| Crystal | Symmetry | System | Theory | Result | experimental value |
|---|---|---|---|---|---|
| BeGaAsTe | R3m, rhombohedral | - | r2SCAN meta-GGA | bulk modulus B_0 65 GPa | - |
| marcasite-type RuSb2 | Pnnm, orthorhombic | (110) face | r2SCAN meta-GGA | γ_surf 1.29 J m-2 | - |
| LiMg3InO5 (lithium magnesium indium oxide) | Cm, monoclinic | - | r2SCAN+rVV10 | formation energy from the elements -2.60 eV/atom | - |
| TlYTe2 (thallium yttrium telluride) | R-3m, rhombohedral | - | r2SCAN+rVV10 | mass density 6.65 g cm⁻³; decomposition energy ΔE_d (compound minus competing phases) -55 meV/atom; cohesive energy E_c 4.15 eV/atom | density 6.49 g/cm³ (α-NaFeO2 type, X-ray density) |
| Bi8In3IrTa4O28 | P1, triclinic | - | HSE06 hybrid DFT | formation energy from the elements -1.78 eV/atom | - |
| RbAg2Te2 (rubidium silver telluride) | P2_1/m, monoclinic | - | HSE06 hybrid DFT | computed band gap 0.00 eV | - |
| Pd4S | P-421c | neutral S vacancy | r2SCAN meta-GGA | change in net magnetic moment per vacancy 0.00 μ_B | - |
| RuSi2 (ruthenium silicide) | Cmce, orthorhombic | - | HSE06 hybrid DFT | computed minimum direct band gap 1.14 eV; computed energy gap including spin-orbit interaction 1.13 eV | - |
| Ni16Si7PoO32 | R3m, rhombohedral | - | r2SCAN+U | bulk modulus B_0 201 GPa | - |
| delafossite YCuO2 | R-3m | - | r2SCAN meta-GGA | mass density 5.00 g cm⁻³; decomposition energy ΔE_d (compound minus competing phases) 21 meV/atom; cohesive energy E_c 6.02 eV/atom | - |
| Cd2O(CO3) | Pnma, orthorhombic | - | r2SCAN meta-GGA | G 23 GPa; Young modulus 62 GPa | - |
| Ga2SiSe5 | C2221 | (100) surface | r2SCAN+rVV10 | γ_surf 0.14 J m-2 | - |
| KSm3Cu8Si6As2 | P4/mmm | - | r2SCAN meta-GGA | mass density 6.37 g cm⁻³; density of states at the Fermi level 0.332 per eV per atom | - |
| AlTaO4 (aluminum tantalum oxide) | P-42_1m, tetragonal | - | r2SCAN meta-GGA | bulk modulus B_0 240 GPa | - |
| ZnSCl2 | C2 | gap: HSE06, wavelength: 589, thickness: 500 | an independent-particle absorption spectrum (r2SCAN, shifted to HSE06's gap) | computed blueshift of the optical absorption onset from the electronic band gap 0.29 eV; n(589 nm) 1.77; birefringence value (Δn) at λ = 589 nm 0.139 | - |
| ordered Hf0.5Zr0.5Se2 | C2/c, monoclinic | - | r2SCAN+rVV10 | volume per atom 26.7 A^3/atom | - |
| Mg3Hf5O13 (magnesium hafnium oxide) | P-1, triclinic | - | r2SCAN meta-GGA | mass density 7.93 g cm⁻³; decomposition energy ΔE_d (compound minus competing phases) 73 meV/atom; cohesive energy E_c 7.01 eV/atom | - |
| Sr4PdSe3 (strontium palladium selenide) | R-3m, rhombohedral | - | r2SCANh | magnetization M 0.00 μB per atom | - |
| Zr15MoO6N18 | R3, rhombohedral | (0001) face | r2SCAN meta-GGA | γ_surf 1.18 J m-2 | - |
| LaReO4(CO3) | P2_1/c, monoclinic | - | r2SCAN+rVV10 | G 18 GPa; Young modulus 46 GPa | - |
| SiSF2 | Amm2, orthorhombic | - | r2SCAN+rVV10 | bulk modulus B_0 20 GPa | - |
| Nd2NiO4 | Immm | - | r2SCAN+U | formation energy from the elements -2.91 eV/atom | - |
| Ti3Os2SnO (titanium osmium tin oxide) | Fd-3m, cubic | (211) face | r2SCAN meta-GGA | γ_surf 1.81 J m-2 | - |
| monoclinic LaTaO4 | - | - | DD-r2SCANH with spin-orbit coupling | computed band gap 5.75 eV | - |
| NaInGeSe4 | I-4, tetragonal | - | r2SCAN+rVV10 | mass density 4.54 g cm⁻³; decomposition energy ΔE_d (compound minus competing phases) 14 meV/atom; cohesive energy E_c 3.36 eV/atom | - |
| Lu2Y2Ge3 (lutetium yttrium germanide) | I2_13, cubic | - | r2SCAN meta-GGA | volume per atom 23.7 A^3/atom | - |
| Y2(CN2)3 | R-3c, rhombohedral | - | r2SCAN meta-GGA | computed band gap 4.41 eV | - |
| Ta55Sb8Se10 | I4/mmm, tetragonal | - | r2SCAN meta-GGA | magnetization M 0.00 μB per atom | - |
| Ag2SiAs2 | I-42d, tetragonal | hydrogen in an interstitial position (H_i) | r2SCAN+rVV10, against HSE06's band edges | position of the defect's donor level below E_CBM 0.09 eV; defect acceptor level above the valence band edge 0.41 eV; ionisation energy of the defect's deepest level with respect to the closer band edge 0.09 eV; E_f(H_i⁺, E_F = E_VBM) 1.47 eV | - |
| Hf7Te8 | P4mm | - | r2SCAN+D4 | mass density 9.29 g cm⁻³; decomposition energy ΔE_d (compound minus competing phases) 45 meV/atom; density of states at the Fermi level 0.22 per eV per atom | - |
| HfZrO4 | P21 | - | r2SCAN meta-GGA | bulk modulus B_0 214 GPa | - |
| Al31Sn16SbTe16 | P2, monoclinic | - | HSEsol | computed band gap 1.02 eV | - |